DFT results

Compound; Space group; Case; Theory; Work function Φ [eV]
Ca7Ni4Sn13; #83; (100) surface plane, terminated by a half-occupied layer of Ca over Sn; r²SCAN; 3.21
LaAu2Si2; I4/mmm; (101) surface, ending in half a plane of La over Au; r²SCAN; 2.96
Ba12Ga3O4; #204; (100) surface plane, terminated by Ba4Ga2 (out of Ba4Ga3) over 2 Ba; r2SCAN+rVV10; 2.34
C16 Zr2Ni; #140; (211) surface plane, terminated by Ni over Zr; r²SCAN; 3.91
Ca2RhCuGa; Imm2; (110) surface, ending in Ga over Ca; r²SCAN; 3.36
La3Ga2Sn3; #63; (001) surface plane, terminated by Ga over 2 La; r²SCAN; 3.26
TmMn12; #119; (100) surface plane, terminated by Mn over Mn and 4 Mn; r²SCAN; 4.42
Ca5AuZn2; #140; (110) surface plane, terminated by Ca4Zn2 over Zn; r²SCAN; 3.10
Sc2PtZn; #225; (111) surface plane, terminated by Sc over Pt; r²SCAN; 2.71
Sr14Al8Ge3; #148; (10-11) surface plane, terminated by SrAl (out of Sr3Al2) over Al; r²SCAN; 2.66
Sc2ZrN3; #71; (011) surface plane, terminated by Sc over N and Sc; r²SCAN; 3.40
Pt5ZnP; #123; (100) surface plane, terminated by a half-occupied layer of Pt2Zn over Pt3P; r²SCAN; 5.01
CaCu5-type YbNi5; -; (0001) surface plane, terminated by 3 Ni over YbNi2; r²SCAN; 4.68
Sc2MgTi; #123; (100) surface plane, terminated by Mg (out of MgTi) over 2 Sc; r²SCAN; 3.70
BiInSe2; #12; (100) surface plane, terminated by a half-occupied layer of Bi over a half-occupied layer of Bi and 2 Se; r2SCAN+rVV10; 3.85
V7Cr; I4/mmm; (001) surface, ending in 2 V over 2 V and VCr; r²SCAN; 3.90
LaGa2; #191; (0001) surface plane, terminated by La over 2 Ga; r²SCAN; 3.28
Zr2Ru3Sb2; #160; (01-12) surface plane, terminated by Ru over 2 Zr; r²SCAN; 3.80
LaPdGe2; Cmcm; (010) surface, ending in half a plane of La over Ge; r²SCAN; 2.58
ErMn2Si2; #139; (001) surface plane, terminated by Si over 2 Mn; r²SCAN; 4.63
CuMnFeS4; #91; (100) surface plane, terminated by a half-occupied layer of S over a half-occupied layer of Mn, a half-occupied layer of S and Cu2MnFeS4; r²SCAN; 5.44
Y2FeCoGe2C; Cm; (001) surface, ending in YGe over Fe; r²SCAN; 3.23
LaNiSb; F-43m; (111) surface, ending in La over Ni; r²SCAN; 2.35
Zr6ON2; #58; (001) surface plane, terminated by a half-occupied layer of Zr2O over Zr2N; r²SCAN; 3.04
Ti2ZnB2; #65; (010) surface plane, terminated by Zn over Ti; r²SCAN; 4.44
Hf5Al2C3; #166; (10-11) surface plane, terminated by Hf over C, Al, Hf and Hf; r²SCAN; 3.54
PtZn2Ga; P63/mmc; (0001) surface, ending in Zn over PtGa; r²SCAN; 4.12
D022 VAl3; -; (001) surface plane, terminated by VAl over 2 Al; r²SCAN; 4.52
CaPdAgGe2; #119; (101) surface plane, terminated by a half-occupied layer of Ca over Pd; r²SCAN; 3.16
Nb3S5; P1; (001) surface, ending in S over S, Nb, S, S, Nb and 2 S; r²SCAN; 5.49
Rh7Bi4S4; #12; (110) surface plane, terminated by Rh over 2 S; r²SCAN; 4.71
Ba4Ir2O9; #164; (0001) surface plane, terminated by Ba over BaO3; r²SCAN; 2.02